1. Mo (Im-3m), carbon interstitial at a screw dislocation with Burgers vector b = 1/2⟨111⟩, b = 1/2⟨111⟩, line direction ⟨111⟩, defect spacing of 8.1 Å along the line: PBEsol bulk value of the shortest C bond length 1.95 angstrom, net charge on the carbon atom from Löwdin population analysis, in the bulk -0.71 e
2. Ge (Fd-3m), C dopant on the Ge lattice site at the Shockley partial with 90° between its line and Burgers vector, Burgers vector 1/6⟨112⟩, line along ⟨110⟩, glide plane (111), core structure: glide set, with the double-period reconstruction, one defect per 16.1 Å of line: r2SCAN nearest-neighbour distance of C in the bulk, charge state 0 2.1 angstrom, Löwdin atomic charge on C in the bulk (q = 0) -0.61 e, defect-induced volume change upon relaxation in the bulk, charge 0 -27.0 Å³
3. Ni (Fm-3m), interstitial C at the 1/2⟨110⟩ edge dislocation, Burgers vector 1/2⟨110⟩, line along ⟨112⟩, glide plane (111), one defect per 8.7 Å of line: RPBE bulk value of the shortest C bond length 1.86 angstrom, net charge on the carbon atom from Löwdin population analysis, in the bulk -0.98 e, m_Hirshfeld(C) in the bulk 0.02 μB